First-principles data

A Zn atom (bonded to 4 O at 1.87 to 2.19 Å) (the higher in coupling of 2 such) in InGaZnO4 in the amorphous phase (defect-free, quenched sample 2) was studied in LAK on r²SCAN geometries (remark: such values missed their lab check; a learned potential made the glass), where its quadrupole coupling C_Q of ⁶⁷Zn equals 34.1 MHz.